Simulation summary

Within a mean-field microkinetic model on r2SCAN+rVV10//rev-vdW-DF2 (worse than guessing on published processes), thermal ALD of CoAl on Al/Co-terminated CoAl(110) from Co(iPr-amd)2, then AlH(CH3)2 (doses: 10 Pa for 2 s then 100 Pa for 10 s, with 5 s purges, iPr-amd: N,N'-diisopropylacetamidinate) (remark: this model missed its lab check; the precursor already loosens a ligand as it lands; the model has no sink for the precursor's carbon, so any that stays limits growth; the precursor may be bound too weakly, as this method favours another spin; the slab's lower magnetic state isn't used; no growth of CoAl, with solid C favoured; that may be false, as this functional puts deposition too far uphill) is found to have a net growth per cycle of aluminum at a deposition temperature of 100 °C of 0.00 atoms/nm² and a net growth per cycle of cobalt at a deposition temperature of 100 °C of 0.00 atoms/nm².
Within a mean-field microkinetic model on RPBE//rev-vdW-DF2 (worse than guessing on published processes), thermal ALD of CuAl2 on Al-terminated θ-CuAl2(001) from [CuI]3, then AlCl3, then H2 (doses: 10 Pa for 2 s then 100 Pa for 10 s then 100 Pa for 10 s, with 5 s purges) (remark: this model missed its lab check; growth from the precursor alone may be false; saturation is unsure, as dense layers rebuild the surface; unlimited, CVD-like growth from an endless supply of gas, off the film's composition) is found to have a net growth per cycle of aluminum at a deposition temperature of 300 °C of 0.00 atoms/nm², a net growth per cycle of copper at a deposition temperature of 300 °C of 1.8 atoms/nm², a net growth per cycle of aluminum at a deposition temperature of 400 °C of 0.00 atoms/nm² and a net growth per cycle of copper at a deposition temperature of 400 °C of 19 atoms/nm².